{"compound": "Hf5ZrCoIn2", "space_group": "Amm2, #38", "method": "BEEF-vdW", "E_form [eV per atom]": -0.18}
{"compound": "Ba2Bi", "space_group": "I4/mmm, #139", "system": "tin-for-bismuth substitution (SnBi), 10% Sn", "method": "LAK", "electronic DOS in a window of about ±0.4 eV centered on the Fermi energy [states/eV per atom]": 0.441}
{"compound": "IrPt8", "space_group": "I4/mmm, #139", "method": "HSE06", "electronic DOS in a window of about ±0.2 eV centered on the Fermi energy [states/eV per atom]": 1.308}
{"compound": "Sr2YAsO6", "space_group": "R-3, #148", "method": "PBEsol", "computed max. energy gap near EF [eV]": 3.814, "computed E_LUMO − E_HOMO [eV]": 3.814}